First-principles data

Formula  Space group  System  Method  Average ²⁹Si chemical shielding σ_iso [ppm]  σ(²⁹Si) spread between sites [ppm]
LiKSi10O21  P2/c  element: Si  r2SCAN-L  422  11